[HSE06@PBE] ordered Ga0.5Al0.5As in Cm, (010) surface plane, 10.1 Å thick layer: computed smallest direct gap = 1.879 eV
[DFT (PBE)] AuCu in C2/m, (010) surface plane, 9.6 Å thick layer: mean distance to the nearest neighbour = 2.670 Å, distance between the film's outermost nuclei = 8.125 Å, shortest distance between two atoms = 2.578 Å
[DFT (PBEsol)] Heusler SnCo2V, Pb on the Sn site, substituted fraction x = 1/8 (remark: doubtful: the average over energy may be far from the value at the Fermi level itself, and can even change the other way): spin polarisation near the Fermi level = 43.37 %
[DFT (PBEsol)] Ti2NbMoN4 in P3m1, neutral N vacancy (next to 3 Nb and 3 Ti), 32-atom cell: mean outward shift of the defect site's first shell of neighbours = 0.052 Å, largest shift of a host atom = 0.057 Å
[DFT-LDA] ordered Al0.25Ga0.75P0.5As0.5 in Fmm2: volume = 21.0 Å³ per atom
[DFT-LDA] PdTe2 in P-3m1: density of states within about 0.2 eV of the Fermi level = 0.499 states/eV per atom
[DFT-LDA] HfTaC2 in R-3m, W substituting for Ta, 25% W: density of states within about 0.4 eV of the Fermi level = 0.291 states/eV per atom
[EAM (force field)] Ag3Al in I4/mmm: volume = 16.9 Å³ per atom
[DFT-LDA] ordered Hf0.5Zr0.5CoNiSi2 in C2/m: density of states within about 0.4 eV of the Fermi level = 0.641 states/eV per atom
[DFT (PBE)] YAg2 in I4/mmm, Ta substituting for Y, 1 in 9 (remark: doubtful: it includes the strain energy of another functional's geometry): substitution energy = 2.85 eV
[DFT (PBE)] PdCu5 in C2/m, (100) surface, 19.0 Å film: density of states within about 0.2 eV of the Fermi level = 0.358 states/eV per atom
[MACE-MPA-0 (machine-learned potential)] Ni, (001) surface plane, 6.9 Å thick layer: surface energy = 3.18 J/m² [experimental value: Ni (fcc, Fm-3m): mean surface energy = 2.27 J/m² (value for 0 K)]